HSE06 hybrid DFT gives Ta2AlB (P63/mmc) a volume of 15 Å³ per atom.

SevenNet-0 (machine-learned potential) predicts that TiMoC (R-3m, No. 166) (remark: without LO-TO splitting) has a highest zone-center phonon frequency of 547 cm⁻¹.